First-principles data

ClCoTe [C2/m, #12]; rVV10 (remark: doubtful); CBM effective mass 0.66 m_0
Cu3K2P2Rb [R-3m]; LDA; CBM effective mass 0.41 m_0
CaCu intermetallic [Pm$\bar{3}$m, #221]; LAK; volume 23.2 Å^3/atom
rubidium potassium zinc selenide (RbKZnSe) [F$\bar{4}$3m, #216]; AM05; hole effective mass m$_h$* harmonically averaged over directions 0.589 m_0; Hill-averaged shear modulus G$_H$ 8.52 GPa; E$_{VRH}$ 22.73 GPa; elastic constant C$_{11}$ 27.74 GPa; elastic constant C$_{44}$ 14.84 GPa